| formula | symmetry | system | method | remark | result |
|---|---|---|---|---|---|
| Fe6BSi2 | P31m | neutral vacant iron site (Va_Fe) (14-fold site), 27-atom cell | HSE12 | - | electronic DOS in a window of about ±0.4 eV centered on the Fermi energy 0.207 states/eV per atom; spin polarisation in the vicinity of the Fermi level -22.50 %; net magnetic moment of the simulation cell (spin only) 41.49 μB; highest spin magnetic moment among all atomic sites 2.808 μB |
| AgCo3 | Pmmn | - | EAM (force field) | - | compression modulus 159 GPa |
| Al4Y5La | P4/mmm | neutral vacant aluminum site (Va_Al) (site 1 of 2), 40-atom cell, from the pure elements | DFT-PBEsol | - | formation enthalpy 1.41 eV |
| SnNiLa3(10-10) surface | P63/mmc | 12.8 Å film | HISS | - | electronic DOS in a window of about ±0.2 eV centered on the Fermi energy 0.779 states/eV per atom |
| AlPd2LaMg(100) surface | P4/nmm | 12.8 Å film | DFT (LDA) | - | electronic DOS in a window of about ±0.2 eV centered on the Fermi energy 0.673 states/eV per atom |
| Mo2WTa(010) surface | Imm2 | 9.0 Å film | DFT-HSE06 | doubtful: it includes the strain energy of another functional's geometry | E_surf 3.32 J m⁻² |
| Pt4Au | C2/m | - | DFT-HSE06 | - | mean atomic volume 15.6 Å³ per atom |
| Ti5Pt3 | Cmmm | - | DFT-r2SCAN | - | formation energy -0.77 eV atom⁻¹ |